compound, space group, case, functional, result
Ca3EuMn2O8, P4mm, -, r²SCAN+U, enthalpy of formation -2.8 eV/atom
Cs2UO2(P2O7), "Pmmn, No. 59", -, DFT (r2SCAN), EFG tensor eigenvalue Vzz for U 97.4 ×10²¹ V/m²; asymmetry parameter of the electric field gradient at U 0.11
K2PbCdO4, P2/m, -, DFT (r2SCAN), closest Pb–O contact distance 2.15 Å; closest Cd–O contact distance 2.35 Å; closest K–O contact distance 2.65 Å
CaSnGe2O6, "C2/c, No. 15", -, DFT (r2SCAN), electron effective mass for density of states calculations 1.9 m0; effective density of states at the conduction band edge at 300 K 6.6e+19 cm^-3; energy offset of the second conduction band from the first 0.55 eV; effective mass of holes 1.3 m0; valence band DOS mass 1.3 m0; NV (300 K) 3.8e+19 cm^-3
Ba2ZrVS6, "Fm-3m, No. 225", -, DFT (r2SCAN), calculated energy band gap 0.0 eV
Sc2Pd2Al, C2/c, -, DFT (r2SCAN), ρλ along the worst axis 29.4 ×10⁻¹⁶ Ω m²
Sr2MgZn4Ge3, P-4m2, -, DFT (r2SCAN), unsigned quadrupole coupling constant (QCC) of Mg 8.87 MHz; highest NQR transition frequency for Mg 2.66 MHz
Fe2CoInN, "P4/mmm, No. 123", -, DFT (r2SCAN), mean atomic volume 12 A^3/atom
Ba2Pd6PtSb, C2/m, 121Sb Mössbauer spectrum, DFT (r2SCAN), chemical isomer shift of antimony with respect to InSb 1.77 mm/s; e²qQ for Sb 6.50 mm/s; EFG tensor eigenvalue Vzz for Sb -14.8 ×10²¹ V/m²; asymmetry parameter of the electric field gradient at Sb 0.42
SrCoCuGe2, I-4m2, -, DFT (r2SCAN), mean atomic volume 18 A^3/atom
Mg2RhZn, Pm, -, DFT (r2SCAN), ε2^inter(3 eV) 14; ε2^inter(5 eV) 5.3
YScHf2N4, "Imma, No. 74", -, DFT (r2SCAN), EFG tensor eigenvalue Vzz for Y 2.14 ×10²¹ V/m²; asymmetry parameter of the electric field gradient at Y 0.30; EFG tensor eigenvalue Vzz for Sc 0.43 ×10²¹ V/m²; asymmetry parameter of the electric field gradient at Sc 0.70; unsigned quadrupole coupling constant (QCC) of Sc 2.28 MHz; highest NQR transition frequency for Sc 0.464 MHz